DFT results

1. Ba₂EuCl₇ (space group P2₁/c, No. 14), Eu-151 Mossbauer data: r2SCAN+rVV10 isomer shift against EuF3 (Eu) -0.6 mm/s